Relaxed structures from a DFT study of Ti on Zn's site in ZnSe (F-43m)

They can include metastable forms and reference structures, such as a clean host or a free molecule. Learned potentials proposed many of the starting structures, and made any amorphous part.

A periodic cell (Se108TiZn107, net moment 2 μB), relaxed in HSE06:
216
Lattice="0 16.9995 0 -16.9995 0 0 0 0 16.9995" pbc="T T T"
Zn -11.334 0 0
Zn -5.665 0 0
Ti 0.001 0.001 -0.001
Zn -8.5 2.834 0
Zn -14.139 2.86 0.004
Zn -5.677 5.677 0.003
Zn 0 5.665 0
Zn -14.166 8.5 0
Zn -8.5 8.5 0
Zn -2.834 8.5 0
Zn -11.322 11.322 0.003
Zn 0 11.334 0
Zn -2.86 14.14 0.004
Zn -8.5 14.166 0
Se -9.916 1.417 1.416
Se -4.25 1.418 1.418
Se -12.73 4.269 1.422
Se -7.085 4.251 1.418
Se -1.418 4.25 1.418
Se -15.583 7.083 1.416
Se -9.912 7.088 1.42
Se -4.251 7.085 1.418
Se -12.748 9.915 1.418
Se -7.088 9.912 1.42
Se -1.416 9.917 1.416
Se -15.581 12.749 1.418
Se -9.915 12.749 1.418
Se -4.269 12.731 1.422
Se -12.749 15.582 1.418
Se -7.083 15.583 1.416
Se -15.521 1.479 1.479
Se -1.478 15.521 1.478
Zn -8.5 0 2.834
Zn -11.327 2.836 2.836
Zn -5.668 2.834 2.834
Zn -14.164 5.672 2.836
Zn -8.499 5.668 2.835
Zn -2.834 5.668 2.834
Zn -11.332 8.501 2.835
Zn -5.668 8.499 2.835
Zn 0 8.5 2.834
Zn -14.166 11.332 2.834
Zn -8.501 11.332 2.835
Zn -2.836 11.327 2.836
Zn -11.332 14.166 2.834
Zn -5.672 14.164 2.836
Zn -14.139 0.003 2.86
Zn -16.996 2.86 2.86
Zn -0.004 14.14 2.86
Zn -2.86 16.996 2.86
Se -12.731 1.423 4.269
Se -7.085 1.418 4.251
Se -1.418 1.418 4.25
Se -15.577 4.269 4.269
Se -9.914 4.253 4.253
Se -4.25 4.25 4.25
Se -12.747 7.086 4.253
Se -7.083 7.083 4.251
Se -1.418 7.085 4.251
Se -15.582 9.915 4.251
Se -9.916 9.917 4.251
Se -4.253 9.914 4.253
Se -12.749 12.749 4.25
Se -7.086 12.747 4.253
Se -1.422 12.731 4.269
Se -15.581 15.581 4.25
Se -9.915 15.582 4.251
Se -4.269 15.577 4.269
Zn -5.677 0.003 5.677
Zn 0 0 5.665
Zn -14.164 2.836 5.672
Zn -8.499 2.835 5.667
Zn -2.834 2.834 5.668
Zn -11.332 5.668 5.668
Zn -5.667 5.667 5.667
Zn -0.003 5.677 5.677
Zn -14.164 8.501 5.667
Zn -8.5 8.5 5.667
Zn -2.835 8.499 5.668
Zn -16.997 11.322 5.677
Zn -11.333 11.333 5.667
Zn -5.668 11.332 5.668
Zn -14.166 14.166 5.668
Zn -8.501 14.164 5.668
Zn -2.836 14.164 5.672
Zn -11.322 16.997 5.677
Se -15.583 1.417 7.083
Se -9.912 1.42 7.088
Se -4.251 1.418 7.085
Se -12.747 4.253 7.086
Se -7.083 4.252 7.083
Se -1.418 4.251 7.085
Se -15.58 7.088 7.088
Se -9.916 7.084 7.084
Se -4.251 7.083 7.083
Se -12.748 9.917 7.083
Se -7.084 9.916 7.084
Se -1.42 9.912 7.088
Se -15.582 12.749 7.085
Se -9.916 12.748 7.083
Se -4.253 12.747 7.086
Se -12.748 15.582 7.085
Se -7.088 15.58 7.088
Se -1.416 15.583 7.083
Zn -14.166 0 8.5
Zn -8.5 0 8.5
Zn -2.834 0 8.5
Zn -11.332 2.835 8.501
Zn -5.667 2.835 8.499
Zn 0 2.834 8.5
Zn -14.164 5.667 8.501
Zn -8.5 5.667 8.5
Zn -2.835 5.668 8.499
Zn -11.332 8.5 8.5
Zn -5.667 8.5 8.5
Zn 0 8.5 8.5
Zn -14.164 11.332 8.499
Zn -8.5 11.332 8.5
Zn -2.835 11.332 8.501
Zn -11.332 14.164 8.499
Zn -5.668 14.164 8.501
Zn 0 14.166 8.5
Se -12.749 1.418 9.915
Se -7.088 1.42 9.912
Se -1.416 1.417 9.916
Se -15.582 4.251 9.915
Se -9.916 4.252 9.916
Se -4.253 4.253 9.914
Se -12.748 7.083 9.916
Se -7.084 7.084 9.916
Se -1.42 7.088 9.912
Se -15.58 9.912 9.912
Se -9.915 9.916 9.916
Se -4.251 9.917 9.916
Se -12.747 12.747 9.914
Se -7.083 12.748 9.916
Se -1.418 12.749 9.915
Se -15.583 15.583 9.916
Se -9.912 15.58 9.912
Se -4.251 15.582 9.915
Zn -11.322 0.003 11.322
Zn 0 0 11.334
Zn -14.166 2.834 11.332
Zn -8.501 2.835 11.332
Zn -2.836 2.836 11.327
Zn -16.997 5.678 11.322
Zn -11.333 5.667 11.333
Zn -5.668 5.668 11.332
Zn -14.164 8.499 11.332
Zn -8.5 8.5 11.332
Zn -2.835 8.501 11.332
Zn -11.332 11.332 11.332
Zn -5.667 11.333 11.333
Zn -0.003 11.322 11.322
Zn -14.164 14.164 11.327
Zn -8.499 14.164 11.332
Zn -2.834 14.166 11.332
Zn -5.677 16.997 11.322
Se -15.581 1.418 12.749
Se -9.915 1.418 12.749
Se -4.269 1.423 12.731
Se -12.749 4.25 12.749
Se -7.086 4.253 12.747
Se -1.422 4.269 12.73
Se -15.582 7.085 12.749
Se -9.916 7.083 12.748
Se -4.253 7.086 12.747
Se -12.747 9.914 12.747
Se -7.083 9.917 12.748
Se -1.418 9.915 12.748
Se -15.577 12.731 12.731
Se -9.914 12.747 12.747
Se -4.25 12.75 12.749
Se -12.73 15.577 12.73
Se -7.085 15.582 12.749
Se -1.418 15.582 12.749
Zn -2.86 0.003 14.139
Zn -0.004 2.86 14.139
Zn -16.996 14.139 14.139
Zn -14.139 16.996 14.139
Zn -8.5 0 14.166
Zn -11.332 2.834 14.166
Zn -5.672 2.836 14.164
Zn -14.166 5.668 14.166
Zn -8.501 5.667 14.164
Zn -2.836 5.672 14.164
Zn -11.332 8.499 14.164
Zn -5.667 8.501 14.164
Zn 0 8.5 14.166
Zn -14.164 11.327 14.164
Zn -8.499 11.332 14.164
Zn -2.834 11.332 14.166
Zn -11.327 14.164 14.164
Zn -5.668 14.166 14.166
Se -1.479 1.479 15.521
Se -15.52 15.521 15.52
Se -12.749 1.418 15.581
Se -7.083 1.417 15.583
Se -15.581 4.25 15.581
Se -9.915 4.251 15.582
Se -4.269 4.269 15.577
Se -12.749 7.085 15.582
Se -7.088 7.088 15.58
Se -1.416 7.083 15.583
Se -15.583 9.917 15.583
Se -9.912 9.912 15.58
Se -4.251 9.915 15.582
Se -12.731 12.731 15.577
Se -7.085 12.749 15.582
Se -1.418 12.749 15.581
Se -9.916 15.583 15.583
Se -4.25 15.582 15.581
Zn -2.86 2.86 16.996
Zn -11.322 5.678 16.997
Zn -5.677 11.322 16.997
Zn -14.139 14.139 16.996

A periodic cell (Se108TiZn107, charge +2), relaxed in HSE06:
216
Lattice="0 16.9995 0 -16.9995 0 0 0 0 16.9995" pbc="T T T"
Zn -11.333 0 0.009
Zn -14.151 2.834 0
Zn -8.523 2.851 0.018
Zn -11.334 5.671 0.003
Zn -5.684 5.689 0.018
Zn 0 5.681 0
Zn -14.161 8.498 0.003
Zn -8.505 8.501 0.003
Zn -2.833 8.499 0.009
Zn -16.982 11.31 0.018
Zn -11.332 11.328 0.003
Zn -5.667 11.318 0
Zn -14.144 14.149 0.018
Zn -8.515 14.166 0
Zn -5.728 0.071 0.062
Zn -2.905 2.895 0.062
Zn -2.762 14.105 0.062
Zn -16.938 16.928 0.062
Se -15.589 1.424 1.41
Se -9.917 1.415 1.419
Se -4.248 1.414 1.438
Se -12.751 4.249 1.416
Se -1.41 4.244 1.41
Se -7.084 4.251 1.417
Se -15.583 7.082 1.416
Se -9.917 7.084 1.417
Se -4.248 7.084 1.42
Se -12.749 9.916 1.417
Se -7.083 9.917 1.416
Se -1.418 9.915 1.419
Se -15.582 12.749 1.417
Se -9.915 12.75 1.416
Se -4.257 12.756 1.41
Se -12.749 15.584 1.42
Se -7.077 15.576 1.41
Se -1.419 15.585 1.438
Zn -8.504 0.002 2.838
Zn -11.334 2.837 2.838
Zn 0 2.833 2.848
Zn -14.164 5.669 2.836
Zn -8.506 5.672 2.839
Zn -2.836 5.671 2.838
Zn -16.996 8.498 2.838
Zn -11.333 8.5 2.836
Zn -5.67 8.501 2.838
Zn -14.161 11.327 2.839
Zn -8.502 11.33 2.836
Zn -2.831 11.328 2.838
Zn -11.332 14.163 2.838
Zn -5.667 14.166 2.848
Zn -14.162 16.997 2.838
Zn -2.833 0 2.873
Zn -5.684 2.851 2.856
Zn -16.982 14.148 2.856
Se -12.751 1.417 4.248
Se -15.583 4.249 4.249
Se -12.75 7.083 4.249
Se -1.416 7.081 4.248
Se -9.916 9.917 4.249
Se -4.25 9.918 4.248
Se -7.083 12.75 4.249
Se -9.915 15.583 4.248
Se -7.086 1.415 4.251
Se -1.414 1.419 4.257
Se -9.917 4.25 4.25
Se -4.248 4.253 4.251
Se -7.083 7.084 4.25
Se -15.583 9.916 4.25
Se -12.749 12.749 4.25
Se -1.418 12.747 4.251
Se -15.58 15.585 4.251
Se -4.252 15.58 4.258
Zn -16.991 0 5.667
Zn -11.333 0 5.666
Zn -5.675 0 5.667
Zn -14.161 2.837 5.665
Zn -8.505 2.837 5.668
Zn -2.833 2.842 5.667
Zn -16.996 5.671 5.665
Zn -11.333 5.669 5.666
Zn -5.67 5.671 5.668
Zn -14.163 8.5 5.666
Zn -8.503 8.5 5.667
Zn -2.833 8.5 5.666
Zn -16.996 11.328 5.668
Zn -11.333 11.33 5.667
Zn -5.67 11.328 5.665
Zn -14.161 14.163 5.668
Zn -8.505 14.163 5.665
Zn -2.833 14.157 5.667
Se -15.58 1.415 7.082
Se -9.915 1.417 7.085
Se -4.252 1.419 7.075
Se -7.082 4.249 7.084
Se -12.749 4.25 7.082
Se -1.418 4.253 7.082
Se -15.583 7.084 7.082
Se -9.916 7.083 7.083
Se -4.25 7.082 7.085
Se -12.75 9.917 7.083
Se -7.083 9.916 7.083
Se -1.416 9.918 7.085
Se -9.917 12.749 7.083
Se -4.248 12.747 7.082
Se -15.583 12.75 7.084
Se -12.751 15.583 7.085
Se -7.086 15.584 7.082
Se -1.414 15.581 7.075
Zn -14.162 0.003 8.495
Zn -2.833 0 8.461
Zn -11.332 2.837 8.495
Zn -5.667 2.833 8.485
Zn -16.982 2.851 8.477
Zn -14.161 5.672 8.494
Zn -8.502 5.669 8.497
Zn -2.831 5.671 8.495
Zn -16.996 8.501 8.495
Zn -11.333 8.5 8.497
Zn -5.67 8.498 8.495
Zn -14.164 11.331 8.497
Zn -8.506 11.327 8.494
Zn -2.836 11.328 8.495
Zn -5.684 14.149 8.477
Zn -11.334 14.163 8.495
Zn 0 14.166 8.485
Zn -8.505 16.997 8.495
Se -12.749 1.415 9.913
Se -7.077 1.424 9.922
Se -1.419 1.415 9.896
Se -9.915 4.249 9.917
Se -4.257 4.244 9.922
Se -15.582 4.251 9.915
Se -12.749 7.084 9.916
Se -7.082 7.082 9.917
Se -1.418 7.084 9.913
Se -15.583 9.917 9.917
Se -9.917 9.916 9.916
Se -4.248 9.915 9.913
Se -7.084 12.749 9.915
Se -12.751 12.75 9.917
Se -1.41 12.756 9.922
Se -15.589 15.576 9.922
Se -9.917 15.585 9.913
Se -4.247 15.585 9.895
Zn -11.333 0 11.324
Zn -16.938 0.071 11.271
Zn -8.515 2.833 11.333
Zn -14.144 2.851 11.316
Zn -2.763 2.895 11.271
Zn -16.982 5.689 11.316
Zn -11.332 5.671 11.329
Zn -5.667 5.681 11.333
Zn -14.161 8.501 11.329
Zn -8.505 8.498 11.33
Zn -2.833 8.5 11.324
Zn -11.334 11.328 11.33
Zn -5.684 11.31 11.316
Zn 0 11.318 11.333
Zn -8.523 14.148 11.316
Zn -2.905 14.104 11.271
Zn -14.151 14.166 11.333
Zn -5.729 16.927 11.271
Se -9.924 1.419 12.747
Se -7.077 4.244 12.743
Se -9.915 7.081 12.749
Se -4.252 7.091 12.747
Se -12.751 9.918 12.749
Se -1.414 9.909 12.747
Se -15.589 12.756 12.743
Se -12.742 15.581 12.747
Se -15.562 1.415 12.752
Se -4.221 1.387 12.779
Se -12.749 4.253 12.751
Se -1.419 4.271 12.752
Se -15.58 7.084 12.751
Se -7.086 9.915 12.751
Se -9.917 12.747 12.751
Se -4.248 12.728 12.752
Se -7.104 15.585 12.752
Se -1.446 15.611 12.779
Zn -16.938 2.895 14.096
Zn -5.728 14.104 14.095
Zn -14.127 0 14.166
Zn -8.54 0 14.166
Ti -2.831 0.002 14.164
Zn -11.333 2.842 14.166
Zn -5.729 2.895 14.238
Zn -14.162 5.671 14.164
Zn -8.505 5.671 14.169
Zn -2.833 5.706 14.166
Zn -16.991 8.5 14.166
Zn -11.333 8.5 14.166
Zn -5.675 8.499 14.166
Zn -14.162 11.328 14.169
Zn -8.505 11.328 14.164
Zn -2.833 11.293 14.166
Zn -16.938 14.104 14.238
Zn -11.333 14.157 14.166
Se -4.217 15.616 15.55
Se -12.742 1.419 15.585
Se -7.104 1.414 15.581
Se -1.446 1.387 15.554
Se -15.589 4.244 15.59
Se -9.917 4.253 15.581
Se -4.247 4.271 15.58
Se -12.751 7.082 15.582
Se -7.086 7.084 15.581
Se -1.414 7.091 15.585
Se -15.58 9.916 15.581
Se -9.915 9.918 15.583
Se -4.252 9.908 15.585
Se -12.749 12.747 15.581
Se -1.419 12.729 15.581
Se -7.077 12.756 15.59
Se -15.562 15.585 15.58
Se -9.924 15.58 15.585

A periodic cell (Se108TiZn107, charge +1, net moment 1 μB), relaxed in HSE06:
216
Lattice="0 16.9995 0 -16.9995 0 0 0 0 16.9995" pbc="T T T"
Zn -11.333 0 0.003
Zn -5.696 0.028 0.03
Zn -14.158 2.835 -0.001
Zn -8.509 2.84 0.009
Zn -2.868 2.879 0.041
Zn -11.333 5.667 0.003
Zn -5.679 5.682 0.012
Zn 0.001 5.678 0.002
Zn -14.161 8.498 0.004
Zn -8.505 8.501 0.004
Zn -2.833 8.499 0.005
Zn -16.988 11.317 0.012
Zn -11.334 11.332 0.003
Zn -5.668 11.321 0.002
Zn -2.799 14.12 0.041
Zn -14.157 14.159 0.009
Zn -8.508 14.164 -0.001
Zn -16.969 16.97 0.03
Se -15.586 1.423 1.414
Se -9.916 1.415 1.417
Se -4.249 1.415 1.423
Se -12.749 4.249 1.417
Se -7.084 4.25 1.418
Se -1.412 4.258 1.423
Se -15.581 7.083 1.419
Se -9.917 7.083 1.418
Se -4.251 7.086 1.421
Se -12.749 9.917 1.418
Se -7.085 9.916 1.419
Se -1.416 9.913 1.421
Se -15.582 12.749 1.418
Se -4.254 12.741 1.422
Se -9.917 12.751 1.417
Se -12.75 15.585 1.417
Se -7.08 15.577 1.413
Se -1.418 15.584 1.423
Zn -14.164 -0.001 2.835
Zn -8.502 0 2.835
Zn -11.333 2.834 2.836
Zn -5.676 2.84 2.843
Zn -0.001 2.835 2.842
Zn -14.164 5.666 2.836
Zn -8.503 5.668 2.837
Zn -2.837 5.675 2.842
Zn -16.996 8.498 2.838
Zn -11.333 8.5 2.836
Zn -5.67 8.501 2.838
Zn -14.163 11.331 2.837
Zn -8.502 11.333 2.836
Zn -2.83 11.325 2.841
Zn -16.991 14.159 2.843
Zn -11.333 14.166 2.836
Zn -5.666 14.164 2.842
Zn -2.833 0 2.851
Se -12.75 1.416 4.249
Se -4.25 4.25 4.25
Se -15.582 15.585 4.25
Se -9.915 15.584 4.249
Se -7.084 1.415 4.25
Se -1.416 1.418 4.253
Se -15.582 4.249 4.25
Se -9.917 4.249 4.25
Se -12.749 7.083 4.25
Se -7.085 7.083 4.251
Se -1.415 7.083 4.253
Se -15.581 9.917 4.251
Se -9.917 9.917 4.25
Se -4.251 9.916 4.252
Se -1.416 12.75 4.25
Se -12.749 12.751 4.25
Se -7.084 12.751 4.25
Se -4.25 15.582 4.253
Zn -16.996 0 5.667
Zn -11.333 0 5.667
Zn -5.67 0 5.667
Zn -14.164 2.834 5.667
Zn -8.503 2.834 5.666
Zn -2.833 2.837 5.667
Zn -16.997 5.667 5.667
Zn -11.333 5.667 5.667
Zn -5.669 5.667 5.666
Zn -14.164 8.5 5.667
Zn -8.502 8.5 5.667
Zn -2.833 8.5 5.666
Zn -16.997 11.332 5.666
Zn -11.333 11.332 5.667
Zn -5.669 11.332 5.667
Zn -14.164 14.166 5.667
Zn -8.503 14.166 5.667
Zn -2.833 14.162 5.667
Se -15.582 1.415 7.083
Se -9.915 1.416 7.084
Se -4.25 1.418 7.08
Se -12.749 4.249 7.083
Se -7.084 4.249 7.083
Se -1.416 4.25 7.083
Se -15.581 7.083 7.082
Se -9.917 7.083 7.083
Se -4.251 7.084 7.08
Se -12.749 9.917 7.083
Se -7.085 9.917 7.082
Se -1.415 9.916 7.08
Se -4.25 12.75 7.083
Se -15.582 12.751 7.083
Se -9.917 12.751 7.083
Se -12.75 15.584 7.084
Se -7.084 15.585 7.083
Se -1.416 15.582 7.08
Zn -14.164 0.001 8.498
Zn -8.502 -0.001 8.498
Zn -2.833 0 8.483
Zn -16.991 2.84 8.49
Zn -11.333 2.834 8.497
Zn -5.666 2.835 8.491
Zn -14.163 5.668 8.496
Zn -8.502 5.666 8.497
Zn -2.83 5.675 8.491
Zn -16.996 8.501 8.495
Zn -11.333 8.5 8.497
Zn -5.67 8.498 8.495
Zn -14.164 11.333 8.498
Zn -8.503 11.331 8.496
Zn -2.837 11.324 8.491
Zn -11.333 14.166 8.497
Zn -5.675 14.16 8.49
Zn -0.001 14.164 8.491
Se -12.75 1.415 9.915
Se -7.08 1.423 9.919
Se -1.417 1.415 9.91
Se -9.917 4.249 9.915
Se -15.582 4.25 9.915
Se -4.254 4.259 9.91
Se -12.749 7.083 9.915
Se -7.085 7.083 9.914
Se -1.416 7.087 9.912
Se -15.58 9.916 9.914
Se -9.917 9.917 9.915
Se -4.251 9.913 9.912
Se -7.084 12.749 9.915
Se -1.412 12.741 9.91
Se -12.749 12.751 9.915
Se -15.586 15.577 9.919
Se -9.916 15.585 9.915
Se -4.249 15.585 9.91
Zn -16.97 0.028 11.303
Zn -11.333 0 11.33
Zn -14.157 2.84 11.324
Zn -8.508 2.835 11.334
Zn -2.8 2.88 11.292
Zn -16.988 5.683 11.321
Zn -11.334 5.667 11.33
Zn -5.668 5.678 11.331
Zn -14.161 8.501 11.329
Zn -8.505 8.498 11.329
Zn -2.833 8.5 11.328
Zn -11.332 11.332 11.33
Zn -5.679 11.317 11.321
Zn 0.002 11.321 11.331
Zn -2.868 14.119 11.292
Zn -14.158 14.164 11.334
Zn -8.509 14.159 11.324
Zn -5.697 16.97 11.303
Se -9.919 1.418 12.749
Se -4.256 1.458 12.741
Se -12.75 4.25 12.749
Se -7.089 4.258 12.745
Se -1.414 4.268 12.746
Se -15.579 7.087 12.749
Se -9.919 7.083 12.748
Se -4.251 7.088 12.748
Se -12.747 9.916 12.748
Se -7.087 9.913 12.749
Se -1.415 9.912 12.748
Se -15.577 12.741 12.745
Se -9.916 12.75 12.75
Se -4.253 12.732 12.747
Se -1.41 15.541 12.742
Se -12.747 15.582 12.749
Se -15.577 1.415 12.751
Se -7.09 15.585 12.751
Zn -16.959 2.88 14.132
Zn -5.707 14.121 14.132
Zn -14.149 0 14.166
Zn -8.517 0 14.166
Ti -2.831 0.002 14.165
Zn -11.333 2.837 14.166
Zn -5.707 2.878 14.2
Zn -14.158 5.675 14.163
Zn -8.508 5.674 14.17
Zn -2.833 5.686 14.166
Zn -16.994 8.5 14.166
Zn -11.333 8.5 14.166
Zn -5.672 8.499 14.166
Zn -14.158 11.325 14.17
Zn -8.508 11.325 14.163
Zn -2.833 11.312 14.166
Zn -16.959 14.12 14.201
Zn -11.333 14.162 14.166
Se -12.747 1.418 15.583
Se -7.089 1.415 15.582
Se -1.41 1.458 15.591
Se -9.916 4.25 15.583
Se -15.577 4.259 15.587
Se -4.253 4.268 15.586
Se -12.747 7.083 15.584
Se -7.087 7.087 15.583
Se -1.415 7.088 15.584
Se -15.579 9.913 15.583
Se -9.919 9.916 15.584
Se -4.251 9.911 15.584
Se -12.75 12.75 15.583
Se -7.088 12.742 15.587
Se -1.414 12.732 15.586
Se -4.254 15.543 15.588
Se -15.577 15.585 15.581
Se -9.919 15.582 15.583

A periodic cell (Se108TiZn107, charge +1, net moment 1 μB), relaxed in HSE06:
216
Lattice="0 16.9995 0 -16.9995 0 0 0 0 16.9995" pbc="T T T"
Zn -11.316 0 0
Zn -5.684 0 0
Zn -8.5 2.837 0
Zn -2.863 2.863 0.029
Zn -11.331 5.669 -0.001
Zn -5.668 5.668 0
Zn 0 5.684 0
Zn -14.163 8.5 0
Zn -8.5 8.5 0
Zn -2.837 8.5 0
Zn -11.331 11.331 0
Zn -5.668 11.331 0
Zn 0 11.316 0
Zn -14.137 14.136 0.029
Zn -8.5 14.163 0
Se -9.914 1.417 1.417
Se -4.256 1.415 1.415
Se -12.753 4.247 1.422
Se -7.083 4.251 1.415
Se -1.416 4.257 1.415
Se -15.582 7.086 1.417
Se -9.917 7.082 1.416
Se -4.251 7.083 1.415
Se -12.748 9.916 1.415
Se -7.082 9.918 1.416
Se -1.417 9.914 1.417
Se -15.584 12.743 1.415
Se -9.916 12.749 1.415
Se -4.247 12.753 1.422
Se -12.743 15.584 1.415
Se -7.086 15.582 1.417
Se -15.577 1.424 1.459
Se -1.42 15.578 1.456
Zn -8.5 0 2.837
Zn -11.325 2.832 2.835
Zn -5.676 2.842 2.84
Zn -14.168 5.675 2.836
Zn -8.5 5.669 2.834
Zn -2.842 5.676 2.84
Zn -11.33 8.5 2.834
Zn -5.669 8.5 2.834
Zn 0 8.5 2.837
Zn -14.158 11.323 2.84
Zn -8.5 11.33 2.834
Zn -2.832 11.325 2.836
Zn -11.324 14.158 2.84
Zn -5.675 14.167 2.836
Zn -2.873 0.034 2.878
Zn -0.035 2.875 2.88
Zn -16.965 14.126 2.879
Zn -14.126 16.965 2.88
Se -7.083 1.417 4.25
Se -9.916 4.251 4.248
Se -12.749 7.084 4.249
Se -7.084 7.084 4.249
Se -1.417 7.083 4.25
Se -15.583 9.916 4.25
Se -9.916 9.916 4.249
Se -4.251 9.916 4.249
Se -7.084 12.749 4.249
Se -9.917 15.583 4.25
Se -12.744 1.421 4.258
Se -1.42 1.42 4.268
Se -15.579 4.256 4.258
Se -4.251 4.251 4.25
Se -12.749 12.749 4.25
Se -1.421 12.744 4.258
Se -15.58 15.58 4.268
Se -4.255 15.579 4.258
Zn -5.674 0.003 5.674
Zn 0 0 5.687
Zn -14.165 2.835 5.678
Zn -8.499 2.836 5.667
Zn -2.845 2.845 5.683
Zn -11.331 5.669 5.666
Zn -5.67 5.67 5.668
Zn -0.004 5.675 5.675
Zn -14.163 8.5 5.667
Zn -8.5 8.5 5.667
Zn -2.836 8.499 5.667
Zn -16.996 11.325 5.675
Zn -11.33 11.33 5.668
Zn -5.669 11.331 5.667
Zn -14.155 14.154 5.683
Zn -8.5 14.164 5.667
Zn -2.835 14.165 5.678
Zn -11.325 16.996 5.675
Se -15.581 1.418 7.088
Se -9.914 1.419 7.083
Se -4.254 1.417 7.087
Se -12.747 4.252 7.083
Se -7.084 4.252 7.082
Se -1.417 4.254 7.086
Se -15.581 7.086 7.083
Se -9.916 7.084 7.082
Se -4.251 7.084 7.082
Se -12.748 9.916 7.082
Se -7.084 9.916 7.082
Se -1.418 9.914 7.083
Se -15.582 12.746 7.087
Se -9.916 12.748 7.082
Se -4.252 12.748 7.083
Se -12.745 15.583 7.087
Se -7.086 15.582 7.083
Se -1.418 15.582 7.088
Zn -14.161 0 8.5
Zn -8.5 0 8.5
Zn -2.839 0 8.5
Zn -11.328 2.837 8.498
Zn -5.672 2.837 8.501
Zn 0 2.839 8.5
Zn -14.163 5.671 8.498
Zn -8.5 5.669 8.5
Zn -2.837 5.672 8.501
Zn -11.331 8.5 8.5
Zn -5.669 8.5 8.5
Zn 0 8.5 8.5
Zn -14.163 11.328 8.501
Zn -8.5 11.331 8.5
Zn -2.837 11.328 8.498
Zn -11.328 14.163 8.501
Zn -5.672 14.163 8.498
Zn 0 14.161 8.5
Se -12.745 1.418 9.913
Se -7.086 1.419 9.916
Se -1.418 1.418 9.911
Se -15.582 4.254 9.913
Se -9.915 4.252 9.917
Se -4.252 4.252 9.916
Se -12.748 7.084 9.917
Se -7.083 7.084 9.917
Se -1.418 7.086 9.916
Se -15.581 9.914 9.916
Se -9.916 9.916 9.917
Se -4.251 9.916 9.917
Se -12.747 12.748 9.916
Se -7.084 12.748 9.917
Se -1.417 12.746 9.913
Se -15.581 15.582 9.911
Se -9.913 15.582 9.916
Se -4.254 15.582 9.913
Zn -11.325 0.004 11.325
Zn 0 0 11.313
Zn -14.155 2.845 11.317
Zn -8.501 2.836 11.332
Zn -2.835 2.835 11.321
Zn -16.996 5.675 11.324
Zn -11.33 5.67 11.331
Zn -5.669 5.669 11.333
Zn -14.163 8.499 11.332
Zn -8.5 8.5 11.332
Zn -2.836 8.5 11.332
Zn -11.331 11.331 11.333
Zn -5.67 11.33 11.331
Zn -0.004 11.325 11.325
Zn -14.165 14.165 11.321
Zn -8.499 14.164 11.332
Zn -2.845 14.155 11.317
Zn -5.675 16.996 11.325
Se -15.58 1.42 12.732
Se -9.916 1.417 12.75
Se -4.255 1.421 12.741
Se -12.749 4.251 12.749
Se -1.421 4.257 12.74
Se -15.583 7.084 12.75
Se -1.417 9.917 12.75
Se -15.579 12.744 12.741
Se -4.251 12.749 12.749
Se -12.744 15.579 12.741
Se -7.083 15.583 12.75
Se -1.42 15.58 12.732
Se -7.084 4.251 12.751
Se -9.916 7.084 12.75
Se -4.251 7.084 12.751
Se -12.749 9.916 12.751
Se -7.084 9.916 12.75
Se -9.916 12.749 12.751
Zn -14.126 0.034 14.12
Zn -16.965 2.875 14.119
Zn -0.035 14.125 14.12
Zn -2.875 16.965 14.12
Zn -8.5 0 14.162
Zn -11.324 2.842 14.16
Zn -5.675 2.832 14.164
Zn -14.158 5.676 14.16
Zn -8.5 5.669 14.166
Zn -2.832 5.675 14.164
Zn -11.33 8.5 14.166
Zn -5.669 8.5 14.166
Zn 0 8.5 14.162
Zn -14.167 11.325 14.164
Zn -8.5 11.331 14.166
Zn -2.842 11.324 14.16
Zn -11.325 14.167 14.164
Zn -5.676 14.158 14.16
Se -1.423 1.425 15.541
Se -15.576 15.575 15.541
Se -12.744 1.416 15.584
Se -7.086 1.417 15.582
Se -4.247 4.247 15.577
Se -15.584 4.257 15.584
Se -9.916 4.251 15.584
Se -12.748 7.084 15.584
Se -7.082 7.082 15.583
Se -1.417 7.086 15.582
Se -15.582 9.914 15.582
Se -9.917 9.918 15.583
Se -4.251 9.916 15.585
Se -7.083 12.749 15.585
Se -1.416 12.743 15.585
Se -12.753 12.753 15.577
Se -9.914 15.583 15.582
Se -4.256 15.584 15.585
Ti -16.998 0.003 16.997
Zn -14.137 2.863 16.971
Zn -2.863 14.137 16.971
